DFT results

1. tetragonal V4Pt5Pd [No. 123]: DFT (r2SCAN) ΔH_f -0.56 eV atom⁻¹